- thermal ALD cycle RuH2(PF3)4 / purge / NH3 / purge for Ru on Ru(0001), doses: 10 Pa for 2 s then 100 Pa for 10 s, with 5 s purges: a mean-field microkinetic model on r2SCAN+rVV10//rev-vdW-DF2 (worse than guessing on published processes) (remark: this model missed its lab check; unlimited, CVD-like growth from an endless supply of gas; the precursor alone deposits more if its residues can form a compound) net Ru growth per cycle (300 °C) 0.28 atoms/nm²